Computed values

Crystal  System  Functional  Remark  ¹⁷O quadrupole coupling constant (C_Q) [MHz]  Electric-field-gradient (EFG) asymmetry η
reduced-density amorphous InGaZnO$_4$ (ρ = 4.75 g cm⁻³)  O atom (bonded to 2 Ga and 1 Zn at 1.81 to 2.07 Å), quenched structure 4, no defects  DFT (r2SCAN)  such values missed their lab check; a learned potential made the glass  4.15  0.64